DFT results

Within r2SCAN, Na2MnI4 (I-42m) is found to have a theoretical bandgap of 3.27 eV.

anti-Ruddlesden–Popper As2Ca4O (I4/mmm) was studied in PBE, where its theoretical bandgap equals 1.22 eV.